First-principles data

At the HSE06+D3(BJ) level, a nanosheet of Ti2VSe6 [C2/m] (1-layer) shows a density of electronic states g(E) within roughly 0.2 eV on either side of the Fermi level of 0.145 states/eV per atom, a spin polarization around the Fermi energy of 24.40 % and a highest spin moment of any atom of 1.723 μ_B.